First-principles data

compound & symmetry & system & functional & remark & isotropic ⁷³Ge hyperfine coupling a [MHz] & axial ⁷³Ge hyperfine coupling b (A∥ = a + 2b) [MHz] \\
\hline
diamond-cubic Ge & Fd-3m & interstitial Co, at the measured lattice, charge +1, spin 1, about Td symmetry, nucleus: Ge with 4 Ge at 2.45 to 2.49 Å and 1 Co at 2.53 Å, 2.53 Å from the atom with the most spin, mean of 4 alike & HSE06 hybrid DFT & the isotropic part lacks core polarization & -2.09 & 0.40 \\